Crystal & Symmetry & Theory & Result \\
\hline
C$_{14}$H$_{32}$Br$_{6}$P$_{2}$Se & P$\bar{1}$, triclinic & r2SCAN+rVV10 & hole effective mass m$_{h}$* at 6° from [010] 17 m0; m$_{h}$* (10° from a) 26 m0 \\
SrLa3MgAlO8 & Amm2 & r²SCAN & hole effective mass along the c axis 0.92 m0; hole effective mass along the a axis 4.3 m0; effective mass of holes in the b direction 4.9 m0 \\
silver ruthenium oxide AgRuO$_{4}$ & P$\bar{1}$, triclinic & r²SCAN & hole effective mass at 18° from [1$\bar{1}$0] 0.68 m0; hole effective mass at 7° from [101] 2.5 m0; hole effective mass at 12° from [11$\bar{1}$] 10 m0 \\
GaPO$_{4}$ & Cc, monoclinic & r²SCAN & hole effective mass at 5° from [10$\bar{1}$] 5.6 m0; effective mass of holes in the b direction 9.9 m0; hole effective mass m$_{h}$* at 21° from the (100) normal 16 m0 \\
CsLiZn2Cl6 & C2/c & r2SCAN+rVV10 & hole effective mass at 2° from [10$\bar{1}$] 1.5 m0; m$_{h}$ at 24° to the (001) plane normal 4.1 m0; effective mass of holes in the b direction 19 m0 \\
Ba3SrCa2Te6 & C2/m & r2SCAN+rVV10 & hole effective mass at 23° from [10$\bar{1}$] 0.54 m0; effective mass of holes in the b direction 0.69 m0; hole effective mass at 18° from [101] 0.70 m0 \\
CsPaTeO$_{6}$ & Imma, orthorhombic & r²SCAN & hole effective mass along the c axis 2.8 m0; effective mass of holes in the b direction 3.0 m0; hole effective mass along the a axis 3.2 m0 \\
Rb$_{2}$UO$_{2}$Cl$_{4}$·2H$_{2}$O & P$\bar{1}$, triclinic & r²SCAN & m$_{h}$* (9° from a) 2.1 m0; effective hole mass at 11 degrees from the direction perpendicular to the a–c plane 5.8 m0; m$_{h}$ at 4° to the (001) plane normal 20 m0 \\
Rb2BeCl4 & P21/m & r2SCAN+rVV10 & effective mass of holes in the b direction 0.73 m0; hole effective mass along the a axis 31 m0 \\
Rb$_{2}$SiO$_{3}$ & P2$_{1}$/c, monoclinic & r²SCAN & hole effective mass m$_{h}$* at 4° from the (100) normal 39 m0 \\
sodium iron indium oxide Na$_{3}$FeIn$_{2}$O$_{6}$ & C2/m, monoclinic & r2SCAN+U & m$_{h}$* (2° from a) 2.5 m0; effective mass of holes in the b direction 5.1 m0; m$_{h}$ at 2° to the (001) plane normal 31 m0 \\
Cs3InBr6 & P42/m & r2SCAN+rVV10 & hole effective mass in the ab plane 6.7 m0; hole effective mass along the c axis 7.4 m0 \\